Calculated properties

HSE run on trigonal ZnBa2F6 (P-3m1) finished: calculated electronic band gap = 8.31 eV
MS2 run on AlB2-type NbB2, +1.6% (10-10) biaxial strain, out-of-plane dimension fixed finished: calculated electronic band gap = 0.00 eV [expt.: unstrained NbB2 (AlB2 type, P6/mmm): band gap 0 eV (a metal, no gap)]
GW (G0W0@r²SCAN) run on monoclinic MgSiO3 (P21/m) finished: calculated electronic band gap = 8.18 eV [expt.: MgSiO3 (enstatite, Pbca): band gap 8.8 eV (300 K, normal-incidence specular reflectance)]
HSE run on BaMg2As2 (I4/mmm) finished: calculated electronic band gap = 1.13 eV
HISS run on Li2LaAlTe4 (P2/m) finished: calculated electronic band gap = 0.92 eV
r²SCAN run on Ta2TiSi2C5 (P3m1), -4.5% biaxial strain in the (11-20) plane finished: calculated electronic band gap = 0.00 eV
GFN1-xTB (tight binding) run on orthorhombic B4P2AsSb (Pmm2), at 20 GPa finished: calculated electronic band gap = 1.01 eV
LDA run on tetragonal Ga3CdCa (I-4m2) finished: calculated electronic band gap = 0.00 eV
LDA run on VSn (P213) finished: calculated electronic band gap = 0.00 eV
B3PW91 run on trigonal SiSe2 (P-3m1) finished: calculated electronic band gap = 1.50 eV [expt.: SiSe2 (phase not stated): band gap 2.4 eV]
HSE run on rhombohedral ordered Ga0.5Al0.5BN2 (R3m) finished: calculated electronic band gap = 4.01 eV
r²SCAN run on CsLiCl2 (P4/nmm) finished: calculated electronic band gap = 5.92 eV